{"compound": "Ga₄Pd₂RuCa", "space_group": "R3̄m, No. 166", "method": "r²SCAN", "electrons per atom (filled shells, Ga 4p)": 2.2, "band centre from the Fermi level (filled shells, Ga 4p) [eV]": -3.47}
{"compound": "NiGeO₃", "space_group": "Pmma, No. 51", "method": "r²SCAN+U shifted to the HSE06 gap", "refractive index at 589 nm (along a)": 1.93, "refractive index at 589 nm (along b)": 1.97, "refractive index at 589 nm (along c)": 1.97}
{"compound": "NbPa₂Na₃N₆", "space_group": "C2/m, No. 12", "method": "r²SCAN", "mean Bader charge (Na) [e]": 0.85, "mean Bader charge (Pa) [e]": 2.51, "mean Bader charge (Nb) [e]": 2.39, "mean Bader charge (N) [e]": -1.66}
{"compound": "GaMn₄Ta₃", "space_group": "P4/mmm, No. 123", "method": "r²SCAN", "log moment slope with log volume": 1.03, "hydrostatic bulk modulus [GPa]": 171}
{"compound": "WNb₇", "space_group": "I4/mmm, No. 139", "method": "r²SCAN", "mean Bader basin volume (Nb) [Å³]": 17.2, "mean Bader basin volume (W) [Å³]": 21.4}
{"compound": "Al₃ZnAg₂", "space_group": "P6₃/mmc, No. 194", "method": "r²SCAN", "mean Bader charge (Ag) [e]": -0.77, "mean Bader charge (Zn) [e]": -0.71, "mean Bader charge (Al) [e]": 0.75}
{"compound": "CdRhDy₄", "space_group": "F4̄3m, No. 216", "method": "r²SCAN", "colour CIELAB (L*)": 78, "colour CIELAB (a*)": -3, "colour CIELAB (b*)": -4, "colour CIELAB (C*)": 5}
{"compound": "InNi₂Zr₂Sb", "space_group": "I4̄2d, No. 122", "method": "r²SCAN", "quadrupole coupling size (Ni) [MHz]": 8.33, "highest NQR line (Ni) [MHz]": 4.77, "field gradient Vzz (In) [×10²¹ V/m²]": -0.80, "field gradient's asymmetry (In)": 0.00, "quadrupole coupling size (In) [MHz]": 14.8, "highest NQR line (In) [MHz]": 2.47}
{"compound": "Tc₂Pu₂Ge₂C", "space_group": "C2/m, No. 12", "method": "r²SCAN", "states at the Fermi level per eV per atom of its element (Pu 6d)": 0.36, "states at the Fermi level per eV per atom of its element (Pu 5f)": 1.38, "states at the Fermi level per eV per atom of its element (Tc 4d)": 0.73, "states at the Fermi level per eV per atom of its element (Ge 4s)": 0.015, "states at the Fermi level per eV per atom of its element (Ge 4p)": 0.14, "states at the Fermi level per eV per atom of its element (C 2p)": 0.084}
{"compound": "Ga₂CoTa₆", "space_group": "P6̄2m, No. 189", "method": "r²SCAN", "volume [Å³/atom]": 16.4}
{"compound": "RbFeH4", "space_group": "C2/m", "method": "r²SCAN", "electron density of states mass [m_e]": 7.9, "effective density of conduction states at 300 K [per cm³]": 5.6e+20, "distance to the next conduction band of its spin [eV]": 0.18, "hole mass [m_e]": 5.5, "hole density of states mass [m_e]": 9.5, "effective density of valence states at 300 K [per cm³]": 7.4e+20}
{"compound": "Y3Ir3Zn", "space_group": "Cmcm", "method": "r²SCAN", "elastic constant (C11) [GPa]": 169, "elastic constant (C12) [GPa]": 94.5, "elastic constant (C13) [GPa]": 102, "elastic constant (C22) [GPa]": 173, "elastic constant (C23) [GPa]": 110, "elastic constant (C33) [GPa]": 159}
{"compound": "Au₄Ag₂Sr", "space_group": "I4/mmm, No. 139", "method": "r²SCAN", "nearest neighbours (Ag–Ag) [Å]": 2.71, "nearest neighbours (Au–Au) [Å]": 2.83, "nearest neighbours (Sr–Au) [Å]": 3.12}
{"compound": "Sr3PdCu3", "space_group": "C2/m", "method": "r²SCAN", "mean Bader charge (Sr) [e]": 1.29, "mean Bader charge (Pd) [e]": -1.17, "mean Bader charge (Cu) [e]": -0.90}
{"compound": "MgYBa₂Te₅", "space_group": "Cmc2₁, No. 36", "method": "r²SCAN+rVV10", "calculated band gap [eV]": 0.00}
{"compound": "Ca3Ag2In9", "space_group": "Immm", "method": "r²SCAN", "remark": "metallic, and in good metals electrons carry most of the heat", "bulk over shear modulus": 2.09, "longitudinal sound speed [km/s]": 3.58, "transverse sound speed [km/s]": 1.93, "mean sound speed [km/s]": 2.16, "Debye temperature [K]": 220, "minimum lattice thermal conductivity [W/(m K)]": 0.49}
{"compound": "Ga₄Zn", "space_group": "Fmmm, No. 69", "method": "r²SCAN", "permittivity at 633 nm (ε1)": -50, "permittivity at 633 nm (ε2)": 15}
{"compound": "Mn₆Sr₁₂O₂₃", "space_group": "P1̄, No. 2", "method": "HSE", "sizes of the largest moments within atomic spheres (Mn) [μB]": 3.17}
{"compound": "UO₂At", "space_group": "Cmcm, No. 63", "method": "r²SCAN+rVV10", "hole density of states mass [m_e]": 2.3, "effective density of valence states at 300 K [per cm³]": 8.5e+19, "distance to the next valence band of its spin [eV]": 0.02}
{"compound": "InCs₃As₂", "space_group": "Ibam, No. 72", "method": "r²SCAN+rVV10", "volume [Å³/atom]": 39.4}
{"compound": "Ni₉MoTi₂", "space_group": "P4/mmm, No. 123", "method": "r²SCAN", "volume [Å³/atom]": 11.5}
{"compound": "CuFr₂BrCl₃", "space_group": "I4mm, No. 107", "method": "r²SCAN+rVV10", "site moments (Cu) [μB]": 0.57, "site moments (Br) [μB]": 0.08}
{"compound": "Nb2RhPd", "space_group": "P4/mmm", "method": "r²SCAN", "shear modulus [GPa]": 77.5, "Young's modulus [GPa]": 208, "Poisson ratio": 0.34, "density [g/cm³]": 10.3, "hydrostatic bulk modulus [GPa]": 218, "universal anisotropy index": 2.8}
{"compound": "ErP₃O₉", "space_group": "Cc, No. 9", "method": "r²SCAN shifted to the HSE06 gap", "remark": "4f levels left out", "onset of direct absorption at 1 per μm [eV]": 8.67, "calculated onset above band gap [eV]": 1.01, "onset of direct absorption at 10 per μm [eV]": 9.04, "direct absorption at 589 nm [per μm]": 0.00, "efficiency of an ideal solar cell 0.5 μm thick by direct absorption [%]": 0.0}